Computed values

Crystal; Case; Method; Remark; Rigid work of separation at the weakest rigid cut [J/m2]; Work of separation after relaxation at the weakest rigid cleavage plane [J/m2]; Rigid-cut work of separation, lower Mo/Ti₂ON [J/m2]; Rigid W_sep of the interface between Ti₂ON and upper Mo [J/m2]
Mo/Ti₂ON/Mo via interface, bcc (110) on both sides, with ≈10 Å of melt-quenched Ti₂ON; lowest-energy of 3 small samples, layers listed bottom to top, close-packed rows parallel; r2SCAN meta-GGA; "this method missed its lab check; a learned potential made the glass"; 4.35; 3.74; 4.52; 4.35